Computed values

Task: estimate the harmonic transition-state theory on optB88-vdW//rev-vdW-DF2 result for *IrCl(CO)$_3$ → *Ir(CO)$_3$ + *Cl on C$_2$H$_5$*-precovered Ir(111), 3.9 C$_2$H$_5$* nm⁻² (supercell area of 1.03 nm²) (remark: the same calculation in rev-vdW-DF2 missed its lab check on clean surfaces' barriers; the layer rearranges into a higher form than its reference, and a lower one may exist; an adsorbed state may be short-lived; it may split as it lands; the saddle has no imaginary mode on a rigid slab; may be too fast, as any rise to the separated fragments isn't counted).
Answer: log10 of the forward rate coefficient in s⁻¹ at 200 °C 9.3, log10 of the forward rate coefficient in s⁻¹ at 300 °C 9.9 and log10 of the forward rate coefficient in s⁻¹ at 400 °C 10.2

Q: What does transition-state theory on PBEsol give for the Cu adatom on pseudomorphic 2 ML Co/Rh(111) (remark: not checked against measurements; the adatom is metastable, as it's lower once it enters or rearranges the surface; a lower route may have been missed; the added element's arrangement is assumed; the prefactor is assumed, and may be tenfold off)?
A: The rate constant k$_{ex}$(25 °C) per path for exchange with a surface atom is 1400 s⁻¹, the rate constant k$_{ex}$(100 °C) per path for exchange with a surface atom is 99000 s⁻¹, the rate constant k$_{ex}$(250 °C) per path for exchange with a surface atom is 1.3e+07 s⁻¹ and the rate constant k$_{ex}$(400 °C) per path for exchange with a surface atom is 1.9e+08 s⁻¹.

Q: What does ωB97M-V//r2SCAN+rVV10 give for the ligand transfer O* + GeF4 → O-GeF3* + F*, which hands F to a top Si atom (originally bonded to 4 O) on a-SiO$_2$ with free OH at 1.4 per nm² (1.45 nm² supercell) (remark: not checked against measurements; a higher saddle may lie on the way; one patch of a glass that a learned potential made; the saddle covers only a later part of the step; the saddle covers only part of the step; the site is in a strained three-membered ring; the surface is metastable, as it has a lower form)?
A: The reverse activation barrier, E$_a$,rev is 2.01 eV.

Task: estimate the r²SCAN result for a Ni substitutional on Y in cubic yttria (Ia-3, cubic) (Y site in a shell of 6 O, mean radius 2.28 Å, charge states -1 and -2 with net moments of 2 μB and 1 μB respectively, the -2 state being metastable) (remark: this method missed its lab check).
Answer: (-/2-) double acceptor level above the valence band 4.06 eV and (-/2-) double acceptor level below the conduction band 0.61 eV

Task: estimate the LAK on r2SCAN geometries result for a Zn atom (bonded to 4 O; 3.16 Å from the defect) at two interstitial H from a split H2 (charge 0; as one H on metal and a hydroxyl; the metals nearest to either H are Zn at 1.6 Å, Zn at 2.4 Å, Zn at 2.4 Å, Zn at 2.5 Å and In at 2.6 Å) in amorphous InZnO_x (In/Zn = 1/2) (remark: such values missed their lab check; a learned potential made the glass).
Answer: C_Q (e²qQ/h) of ⁶⁷Zn -17.5 MHz

Task: estimate the HSE06 result for V_O–H complex near the a-Hf$_{0.5}$Zr$_{0.5}$O$_2$/a-SiO$_2$ interface (distance from interface 1 into the amorphous Hf$_{0.5}$Zr$_{0.5}$O$_2$: 1.2 Å) (remark: one site in one model; the passivant doesn't stay bonded at the defect).
Answer: total spin magnetization in charge state +2 1 μB, length of the shortest bond formed by the H atom, with O, charge state +2 0.967 angstrom, IAO partial charge on H (charge state +2) 0.39 e and maximum on-site spin moment from Hirshfeld partitioning, on Hf, charge state +2 0.36 μB

Task: estimate the r2SCAN+rVV10 result for the reaction La-O + CH3OH → La-OCH3 + H-O of one molecule with one La-O bond in La$_2$Si$_2$O$_7$ in the amorphous state (saddle point, typical La–O bond of 2.74 Å (attacked La: 7 O, leaving O: 4 La at 94°, 105°, 133° to the bond)) (remark: a learned potential made the glass; other bonds change too).
Answer: Bader charge on La at the site of attack 2.19 e, Bader charge of the leaving oxygen -1.33 e, Bader charge on the O atom of the molecule -1.28 e and q$_{Bader}$(transferred H) 0.67 e

Task: estimate the HSE06-D3//r2SCAN+rVV10 result for Zr(NMe2)4 adsorbed on bare monoclinic HfO2(001) (intact molecule, surface coverage 0.95 nm^-2) (remark: not checked against measurements; partly dissociated, with a bond stretched by over 18%; the clean slab may have lower forms).
Answer: adsorption energy, defined as E(adsorbate/surface) − E(surface) − E(free adsorbate) -5.26 eV

Task: estimate the rev-vdW-DF2 result for an ordered monolayer of the phosphonic acid C4H11O3P (R-PO(OH)2 → RPO3* + H2, R = butyl) on bare (111)-oriented aluminum surface (grafting density 4.84 molecules/nm², 1 per simulation cell) (remark: this kind of calculation missed its lab check; such changes were mostly too negative; a thicker slab binds a little more weakly; the molecules pull a cation off the surface, and may etch it).
Answer: change in work function after coating (Δφ) -1.83 eV

Q: What does transition-state theory on HSE06-D3(BJ)//r2SCAN+rVV10 give for the reaction N-H* + SiH3(NsBu2) → N-SiH3* + HNsBu2 (first ligand exchange; NsBu2 = di-sec-butylamido) on β-Si3N4(0001) with 6.0 NH2 and 6.0 NH per nm² (1.50 nm² cell) (remark: r2SCAN+rVV10 missed its lab check on barriers)?
A: The base-10 logarithm of the forward reaction rate constant (s⁻¹) from the adsorbed complex at 100 °C is -4.7, the base-10 logarithm of the forward reaction rate constant (s⁻¹) from the adsorbed complex at 200 °C is -1.1, the base-10 logarithm of the forward reaction rate constant (s⁻¹) from the adsorbed complex at 300 °C is 1.2 and the base-10 logarithm of the forward reaction rate constant (s⁻¹) from the adsorbed complex at 400 °C is 2.9.

Q: What does RPBE on rescaled r2SCAN geometries give for a suspended 0.47 nm diameter [100]-oriented nanowire of zirconium trialuminide (Al$_3$Zr) (I4/mmm, tetragonal) (D0_23, 4-atom axial repeat (Al$_3$Zr), T = 300 K, axial transport) (remark: not checked against measurements; functionals differ widely on its moments; very sensitive to the Fermi level)?
A: The ballistic conductance is 1.74 G₀, the ballistic conductance per unit cross-sectional area is 0.768 ×10¹⁵ S/m², the ballistic conductance per unit area relative to bulk is 1.80, the fraction of bulk conductivity at the same constant scattering time is 0.978 and the relative contribution of the majority spin channel to the total ballistic conductance is 29 %.

Task: estimate the HSE06-D3(BJ)//r2SCAN+rVV10 result for the reaction F* + H* → HF(g) (recombinative desorption) at neighbouring atoms of two dimers in one row (Si-F and Ge-H) on otherwise clean Si(001)-2×1 (2.36 nm² cell) (remark: its k-points omit Γ, so the gap may be too wide; the reference surface relaxed to a lower form).
Answer: post-reaction slab LUMO (vs. vacuum, any volatile product removed) -4.53 eV

Task: estimate the r2SCAN on HSE06 geometries result for a pair made of a N substitutional on O and a vacant Mg site in magnesium oxide (MgO) (Fm-3m, cubic) (charge +1, spin 1, about Cs symmetry, nucleus: O with 6 Mg at 2.07 to 2.15 Å, 3.95 Å from the atom with the most spin, mean of 2 alike).
Answer: ¹⁷O quadrupolar coupling constant C$_Q$ 0.54 MHz and local spin population from Voronoi analysis 0.004 electrons

Task: estimate the HISS result for N_O near the a-Al$_2$O$_3$/a-InGaZnO$_4$ interface (0.4 Å from interface 2 in a-Al$_2$O$_3$, coordinated by 2 Al and 2 In) (remark: one site in one model; includes a wider rearrangement of the stack; the same calculation in HSE06 missed its lab check).
Answer: Fermi level above the amorphous InGaZnO$_4$ VBM at which charge states +2 and -1 have equal formation energy 2.59 eV

Task: estimate the r2SCAN on HSE06 geometries result for B on Al's site next to interstitial H in wurtzite AlN (P63mc) (charge 0, spin 1/2, about Cs symmetry) (remark: this charge is never the stable one).
Answer: spin population summed over all Al atoms 0.23 electrons, spin population summed over all B atoms 0.50 electrons, spin population summed over all H atoms 0.03 electrons and spin population summed over all N atoms 0.25 electrons

Task: estimate the r2SCAN on HSE06 geometries result for a pair made of a F substitutional on C and a vanadium substitutional on Si in 4H-silicon carbide (4H polytype, charge +1, spin 3/2, on the hexagonal site of C and the quasi-cubic site of Si, about C1 symmetry, nucleus: F with 2 Si at 1.91 Å and 1 V at 2.05 Å, part of the defect, 2.05 Å from the atom with the most spin) (remark: this charge is never the stable one; a state with opposed spins is lower; the ground state is unsure; in a test radical the isotropic part was over 25% off the all-electron value).
Answer: isotropic ¹⁹F hyperfine coupling constant 330 MHz and axial component b of the fluorine-19 hyperfine interaction (A∥ = a$_{iso}$ + 2b) 26.8 MHz

Task: estimate the r²SCAN result for a Ga atom (bonded to 5 O; 3.61 Å from the defect) at an O vacancy holding one H (charge -1; as H on metal; the missing O was bonded to 2 In and 2 Ga; nearest metals Ga at 1.9 Å, In at 2.1 Å, In at 2.2 Å, Ga at 2.3 Å and Ga at 3.6 Å) in amorphous InGaO_x (In/Ga = 1/1) (remark: not checked against measurements; a learned potential made the glass; metals trap two of the electrons, and in HSE06 such forms are almost never as stable as charge +1; without the cell's charged background, about 0.2 eV higher per unit of positive charge; with the core hole its sign may differ).
Answer: initial-state Ga 1s core-level binding energy shift relative to the Ga average in the defect-free film 0.22 eV and initial-state gallium 1s core-electron binding energy minus that of the same atom without the defect 0.07 eV

Task: estimate the PBE0-D4//rev-vdW-DF2 result for the sublimation Ce2(OtBu)8(s) → Ce2(OtBu)8(g) (molecular crystal, SG P21/c, 2 f.u./primitive cell) (remark: the same calculation in rev-vdW-DF2 missed its lab check on differences between like compounds).
Answer: sublimation energy excluding zero-point and thermal contributions 138.1 kJ/mol, molar enthalpy of sublimation at T = 298 K 135.5 kJ/mol and D4 dispersion contribution to the static sublimation energy 163.0 kJ/mol

Q: What does r²SCAN give for fluorine incorporated in place of oxygen in an amorphous Ga-Zn-O network (Ga-to-Zn ratio of 1 to 2) (mean across sites) (remark: a learned potential made the glass; not checked against measurements)?
A: The Fermi level, counted upwards from the conduction band minimum, at which the ion takes two electrons and parts into a neutral O vacancy and a distant ion (charge +1) is 0.46 eV.

Task: estimate the HSE06 result for a Bi substitutional on Sn in rutile tin dioxide (P4$_2$/mnm, tetragonal) (charge 0, spin 1/2, about D2h symmetry, nucleus: O with 2 Sn at 2.05 Å and 1 Bi at 2.18 Å, 2.18 Å from the atom with the most spin, mean of 4 alike).
Answer: ¹⁷O HFC principal value A$_{ii}$ (lowest in magnitude) -55.1 MHz, ¹⁷O principal hyperfine coupling constant (middle by magnitude) -55.5 MHz, oxygen-17 hyperfine interaction tensor eigenvalue farthest from zero -111 MHz and core correction A$_{1c}$ to the ¹⁷O Fermi-contact hyperfine coupling 14.7 MHz

Q: What does r²SCAN give for an O atom (bonded to 2 In and 1 Zn; 3.64 Å from the defect) at interstitial H (charge +1; as a hydroxyl; nearest metals Zn at 2.3 Å, Zn at 2.4 Å, Zn at 2.8 Å, Zn at 2.8 Å and Zn at 2.8 Å) in amorphous InZnO_x (In/Zn = 1/5) (remark: not checked against measurements; a learned potential made the glass; without the cell's charged background, about 0.2 eV higher per unit of positive charge; with the core hole its sign may differ)?
A: The initial-state O 1s core-level binding energy shift relative to the O average in the defect-free film is -0.36 eV and the initial-state oxygen 1s core-electron binding energy minus that of the same atom without the defect is -0.08 eV.

Q: What does PBEsol on r2SCAN geometries give for Pd diffusing by the vacancy mechanism in ruthenium monosilicide (RuSi) (Pm-3m, cubic) (Si-site substitutional–vacancy pair, vacancy also on the Si site) (remark: not checked against measurements; activation energies built on it missed their lab check)?
A: The E$_m$ (3D) is 3.20 eV and the peak energy of the highest impurity–vacancy exchange step, measured from the most strongly bound impurity–vacancy pair is 3.21 eV.

Task: estimate the binary-encounter-Bethe (BEB) theory on G0W0 levels//ωB97X-D3(BJ) result for gaseous ZrEtCl2 (name: dichloro(ethyl)zirconium) (remark: not checked against measurements).
Answer: σ$_{ion}$ (total, electron impact, 8 eV) 0.172 Å², σ$_{ion}$ (total, electron impact, 10 eV) 0.554 Å², σ$_{ion}$ (total, electron impact, 12 eV) 1.19 Å², σ$_{ion}$ (total, electron impact, 15 eV) 3.72 Å², σ$_{ion}$ (total, electron impact, 20 eV) 8.01 Å² and σ$_{ion}$ (total, electron impact, 30 eV) 13.5 Å²

Task: estimate the PBEsol result for randomly placed Cl atoms on W sites in W (Im-3m) (3.0 per 100 lattice sites).
Answer: mass density 19.2 g/cm³ and volume change relative to the perfect crystal with the same number of lattice sites (uncertainty at least 0.5 percentage points) 0.0 %